scalar-relativistic r2SCAN gives the isolated neutral F–Si diatomic system (lowest-energy spin-unrestricted solution found) an expectation value of S² (0.8 Å apart) of 0.76, an expectation value of S² (0.9 Å apart) of 0.76, an expectation value of S² (1 Å apart) of 0.76, an expectation value of S² (1.1 Å apart) of 0.76, an expectation value of S² (1.2 Å apart) of 0.76 and an expectation value of S² (1.3 Å apart) of 0.76.